First-principles data

- NbMo (Cmmm), at 8 GPa: DFT-r2SCAN density of states N(E) averaged over approximately EF ± 0.2 eV 0.577 states/eV per atom, mean Fermi speed 8.127 10⁵ m/s